Calculated properties

We ran HSE06-D3(BJ)//r2SCAN+rVV10 with a ωB97M-V cluster correction on the etch step (*O)SiF3 + H2O(g) → *OH + SiF3(OH)(g) (H2O breaking the last Si-O back bond; once the site has reacted with 2 HF) on amorphous SiO2 with 1.4 × 10¹⁴ free OH groups/cm² (scission of the 1.59 Å bond at the Si with starting bonds Si-F 1.56, 1.57, 1.58 Å and Si-O 1.59 Å, in-plane cell area 1.45 nm²) (remark: not checked against measurements; one patch of a glass that a learned potential made; one site of one small amorphous model; the surface is metastable, as it has a lower form) and found that its ΔE_ads prior to reaction (< 0 when bound) is -0.56 eV, its energy of the separated products relative to the separated reactants is 0.46 eV, its relative energy of the adsorbed product state (separated reactants = 0) is -0.37 eV and its E_des of the gaseous product is 0.82 eV.